Simulation summary

When hexagonal Cu₃P (space group P6₃cm, No. 185) is calculated with PET-OMAD-S (machine-learned potential), the energy of formation is -0.1 eV per atom. Measurements on it find a formation enthalpy of -0.392 eV/atom (298 K). We ran r²SCAN+rVV10+SOC on orthorhombic Zr₄Ag₃AuZn₈ (space group Imm2, No. 44) (remark: doubtful: it includes the strain energy of another functional's geometry) and found that its energy of formation is -0.3 eV per atom. We ran PBEsol on trigonal Be₃ZnCd₂Se₃Te₃ (space group P31m, No. 157) and found that its energy of formation is -0.5 eV per atom. We ran LDA on orthorhombic Sr₂Cu₃S₅ (space group Immm, No. 71) and found that its energy of formation is -1.1 eV per atom. When a two-dimensional crystal of Bi₂Sb₂SeSTe₄ is calculated with PBEsol, the energy of formation is -0.2 eV per atom. We ran r2SCAN on tetragonal AgZnGa (space group I4mm, No. 107) and found that its energy of formation is 0.0 eV per atom. When monoclinic HfNb₂Sn (space group P2₁/m, No. 11) is calculated with SCAN+rVV10 (remark: doubtful: it includes the strain energy of another functional's geometry), the energy of formation is -0.2 eV per atom. We ran HSE06 on orthorhombic FeSeO₄ (space group Pmn2₁, No. 31) (remark: not the ground state) and found that its energy of formation is -1.0 eV per atom.